Simulation summary

We ran DD-RSH-CAM on CaMgO$_2$ in No. 59 and found that its calculated band gap is 7.59 eV.
When CaSiO$_2$S in No. 99 is calculated with r²SCAN, the calculated band gap is 1.72 eV.
We ran r2SCANh on Sr$_2$SH$_2$ in No. 164 (in the unit cell of Ba$_2$SH$_2$) and found that its calculated band gap is 2.99 eV.
We ran HSE12s on Lu$_2$CuAl$_3$ in No. 8 and found that its calculated band gap is 0.00 eV.
We ran HISS on CoAgTe$_4$ in No. 10 (P = 1.5 GPa) and found that its calculated band gap is 0.00 eV.
When TiSi2C3 in Pmm2 (on the lattice of ZrSi2C3) is calculated with LDA, the calculated band gap is 0.97 eV.
We ran WC on In$_4$Al$_2$AsP$_5$ in No. 156 and found that its calculated band gap is 0.56 eV.
When ordered ZnGePSb$_{0.5}$As$_{0.5}$ in No. 1 ((001) in-plane biaxial strain of +1.6%) is calculated with DD-RSH-CAM+SOC, the calculated band gap is 0.95 eV.
We ran GGA-PBEsol on Ca$_2$Ga$_2$O$_5$ in No. 69 and found that its calculated band gap is 2.48 eV.
When MgCdZnSe$_2$S in No. 5 is calculated with DD-r2SCANH, the calculated band gap is 3.13 eV.
We ran LDA on Ta3TiVN5 in P3m1 and found that its calculated band gap is 0.00 eV.
When Ag$_3$ZrF$_7$ in No. 8 (in the unit cell of Ag$_3$TiF$_7$) is calculated with HSE, the calculated band gap is 3.30 eV.